Calculations on the aqueous conversion of [Fe(C3H4N2)2(H2O)4]²⁺ (octahedral, quintet, ligand bound by 2 ring N, protonated at ring N ×2) to [Fe(C3H4N2)2(H2O)3]²⁺ (trigonal bipyramidal, quintet, ligand bound by 2 ring N, protonated at ring N ×2) (balanced by liquid water; ligand, in any protonation state: pyrazole) with ωB97M-V/SMD//B3LYP-D4 with no outer waters (remark: not checked against measurements) yield a standard Gibbs free energy change at 25 °C of 5.5 kJ/mol.
With ωB97M-V/SMD//B3LYP-D4 with no outer waters, we obtain for the aqueous conversion of [Y(C2H6O7P2)(H2O)7]⁺ (capped square antiprismatic, singlet, ligand bound by 2 phosphoryl O, protonated at alcohol O and phosphoryl O ×2) to [Y(C2H6O7P2)(H2O)5]⁺ (capped trigonal prismatic, singlet, ligand bound by 2 phosphoryl O, protonated at alcohol O and phosphoryl O ×2) (balanced by liquid water; ligand, in any protonation state: 1-hydroxyethane-1,1-diphosphonate) (remark: not checked against measurements) a standard Gibbs free energy change at 25 °C of -9.3 kJ/mol.
Calculations on the aqueous conversion of [Ce(C9H6NO)(H2O)6]²⁺ (square antiprismatic, doublet, ligand bound by 1 phenolic O and 1 ring N) to [Ce(C9H6NO)(H2O)7]²⁺ (dodecahedral, doublet, ligand bound by 1 phenolic O) (balanced by liquid water; ligand, in any protonation state: 8-hydroxyquinolinate) with r2SCAN-D4/SMD//B3LYP-D4 with no outer waters (remark: not checked against measurements; Ce's f orbital was held fixed, which can move it by several kJ/mol) yield a standard Gibbs free energy change at 25 °C of 14.2 kJ/mol.
Calculations on the aqueous conversion of [Cu(NH2OH)3(H2O)3]²⁺ (octahedral, doublet, ligand bound by 1 O on N and 2 amine N, protonated at O on N ×2 and amine N) to [Cu(NH2OH)3(H2O)2]²⁺ (square pyramidal, doublet, ligand bound by 2 O on N and 1 amine N, protonated at O on N and amine N ×2) (balanced by liquid water; ligand, in any protonation state: hydroxylamine) with ωB97M-V/SMD//B3LYP-D4 with no outer waters (remark: not checked against measurements) yield a standard Gibbs free energy change at 25 °C of 5.6 kJ/mol.
With PBE0-D3(BJ)/SMD//B3LYP-D4 with no outer waters, we obtain for the aqueous conversion of [La(SO4)(OH)(H2O)6] (distorted dodecahedral, singlet, ligand bound by 1 sulfuryl O) to [La(SO4)(OH)(H2O)3] (octahedral, singlet, ligand bound by 2 sulfuryl O) (balanced by liquid water; ligand, in any protonation state: sulfate) (remark: not checked against measurements) a standard Gibbs free energy change at 25 °C of -5.7 kJ/mol.
Calculations on the aqueous conversion of [Mn(C6H4O2)2(H2O)]²⁻ (distorted trigonal bipyramidal, sextet, ligand bound by 4 phenolic O) to [Mn(C6H4O2)2]²⁻ (tetrahedral, sextet, ligand bound by 4 phenolic O) (balanced by liquid water; ligand, in any protonation state: catecholate) with LC-ωPBE-D3(BJ)/SMD//B3LYP-D4 with no outer waters (remark: not checked against measurements) yield a standard Gibbs free energy change at 25 °C of -11.6 kJ/mol.
Calculations on the aqueous conversion of [Mn(C6H5O7)(H2O)3] (octahedral, quintet, ligand bound by 1 alcohol O and 2 carboxyl O, protonated at carboxyl O) to [Mn(C6H6O7)(OH)(H2O)2] (octahedral, quintet, ligand bound by 1 alcohol OH and 2 carboxyl O, protonated at carboxyl O and coordinated alcohol O) (balanced by liquid water; ligand, in any protonation state: citrate) with r2SCAN-D4/SMD//B3LYP-D4 with no outer waters (remark: not checked against measurements) yield a standard Gibbs free energy change at 25 °C of 2.5 kJ/mol.
Calculations on the aqueous conversion of [BiBr(H2O)7]²⁺ (dodecahedral, singlet) to [BiBr(H2O)6]²⁺ (pentagonal bipyramidal, singlet) (balanced by liquid water) with r2SCAN-D4/SMD//B3LYP-D4 with no outer waters (remark: not checked against measurements) yield a standard Gibbs free energy change at 25 °C of 8.9 kJ/mol.
With PBE0-D3(BJ)/SMD//B3LYP-D4 with no outer waters, we obtain for the aqueous conversion of [RuO(C3H2O4)(H2O)3] (octahedral, triplet, ligand bound by 2 carboxyl O) to [Ru(C3H2O4)(OH)2(H2O)] (trigonal bipyramidal, singlet, ligand bound by 2 carboxyl O) (balanced by liquid water; ligand, in any protonation state: malonate) (remark: not checked against measurements) a standard Gibbs free energy change at 25 °C of 18.2 kJ/mol.
Calculations on the aqueous conversion of [Co(C6H6O7)(H2O)3]⁺ (octahedral, singlet, ligand bound by 1 alcohol OH and 2 carboxyl O, protonated at carboxyl O and coordinated alcohol O) to [Co(C6H6O7)(H2O)3]⁺ (octahedral, singlet, ligand bound by 1 alcohol O and 2 carboxyl O, protonated at carboxyl O ×2) (ligand, in any protonation state: citrate) with r2SCAN-D4/SMD//B3LYP-D4 with no outer waters (remark: not checked against measurements; a species may have a lower form) yield a standard Gibbs free energy change at 25 °C of -3.9 kJ/mol.
Calculations on the aqueous conversion of [Pb(SO4)(OH)(H2O)]⁻ (distorted trigonal pyramidal, singlet, ligand bound by 1 sulfuryl O) to [Pb(SO4)(OH)]⁻ (trigonal pyramidal, singlet, ligand bound by 2 sulfuryl O) (balanced by liquid water; ligand, in any protonation state: sulfate) with LC-ωPBE-D3(BJ)/SMD//B3LYP-D4 with no outer waters (remark: not checked against measurements) yield a standard Gibbs free energy change at 25 °C of -6.7 kJ/mol.
With ωB97M-V/SMD//B3LYP-D4 with 12 explicit outer waters and a learned potential's vibrations, we obtain for the aqueous conversion of [Ti(H2PO4)(H2O)5]²⁺ (octahedral, doublet, ligand bound by 1 phosphoryl O, protonated at phosphoryl O ×2) to [Ti(H2PO4)(H2O)6]²⁺ (pentagonal bipyramidal, doublet, ligand bound by 1 phosphoryl O, protonated at phosphoryl O ×2) (balanced by liquid water; ligand, in any protonation state: phosphate) (remark: not checked against measurements; unsure by about 10 kJ/mol) a standard Gibbs free energy change at 25 °C of 24.0 kJ/mol.
With PBE0-D3(BJ)/SMD//B3LYP-D4 with no outer waters, we obtain for the aqueous conversion of [Sc(C4H5O6)(H2O)6]²⁺ (dodecahedral, singlet, ligand bound by 1 alcohol OH and 1 carboxyl O, protonated at alcohol O, carboxyl O and coordinated alcohol O) to [Sc(C4H5O6)(H2O)5]²⁺ (square antiprismatic, singlet, ligand bound by 1 alcohol OH and 2 carboxyl O, protonated at alcohol O, carboxyl O and coordinated alcohol O) (balanced by liquid water; ligand, in any protonation state: L-tartrate) (remark: not checked against measurements) a standard Gibbs free energy change at 25 °C of -0.4 kJ/mol.
Calculations on the aqueous conversion of [Pt(C2O4)(OH)2(H2O)2] (octahedral, singlet, ligand bound by 2 carboxyl O) to [Pt(C2HO4)(OH)3(H2O)2] (octahedral, singlet, ligand bound by 1 carboxyl O, protonated at carboxyl O) (balanced by liquid water; ligand, in any protonation state: oxalate) with LC-ωPBE-D3(BJ)/SMD//B3LYP-D4 with no outer waters (remark: not checked against measurements) yield a standard Gibbs free energy change at 25 °C of 33.7 kJ/mol.
Calculations on the aqueous conversion of [AsO(C2H3O2)2(OH)2]⁻ (trigonal bipyramidal, singlet, ligand bound by 2 carboxyl O) to [As(C2H3O2)2(OH)4]⁻ (octahedral, singlet, ligand bound by 2 carboxyl O) (balanced by liquid water; ligand, in any protonation state: acetate) with PBE0-D3(BJ)/SMD//B3LYP-D4 with no outer waters (remark: not checked against measurements) yield a standard Gibbs free energy change at 25 °C of 8.5 kJ/mol.
With LC-ωPBE-D3(BJ)/SMD//B3LYP-D4 with no outer waters, we obtain for the aqueous conversion of [Ge(C2H3NO2)(OH)3]⁻ (trigonal bipyramidal, singlet, ligand bound by 1 O on N and 1 carbonyl O) to [Ge(C2H4NO2)(OH)4]⁻ (trigonal bipyramidal, singlet, ligand bound by 1 O on N, protonated at amide N) (balanced by liquid water; ligand, in any protonation state: acetohydroxamate) (remark: not checked against measurements) a standard Gibbs free energy change at 25 °C of 13.7 kJ/mol.